DFT results

At the PBE level, Ga4As2NSb (space group Pm) shows a mean distance from the Ga site to its first shell of neighbours of 2.296 Å.
According to PBE, Ga4TeSe2S (space group Cm) has a mean distance from the Ga site to its first shell of neighbours of 3.301 Å.
According to PBEsol, Ga4N3F3 (space group C2) has a mean distance from the Ga site to its first shell of neighbours of 2.041 Å.
According to r2SCAN+D3(BJ), Ga4SeTe5 (space group Cm) (4 GPa) (remark: doubtful: the result may have an error that comes from the set-up or the analysis) has a mean distance from the Ga site to its first shell of neighbours of 2.847 Å.
According to PBEsol, GaB2N2Sb (space group Cm) has a mean distance from the Ga site to its first shell of neighbours of 1.950 Å.
According to PBE, Ga6Al2N7P (space group Cm) has a mean distance from the Ga site to its first shell of neighbours of 2.020 Å.
According to PBEsol, Ga4Se3Te3 (space group Pm) has a mean distance from the Ga site to its first shell of neighbours of 2.853 Å.
According to r²SCAN, Ga6N5As (space group Cm) has a mean distance from the Ga site to its first shell of neighbours of 1.992 Å.
According to PBEsol, Ga3NPAs (space group Cm) (remark: doubtful: the result may have an error that comes from the set-up or the analysis) has a mean distance from the Ga site to its first shell of neighbours of 2.203 Å.
According to PBE, Ga2B2N3P (space group Cm) has a mean distance from the Ga site to its first shell of neighbours of 1.958 Å.
At the PBEsol level, Ga4N2PAs (space group Pm) shows a mean distance from the Ga site to its first shell of neighbours of 2.104 Å.